Computed values

When Ti6O [P-31m] is calculated with mBEEF, the computed electronic band gap is 0.0 eV.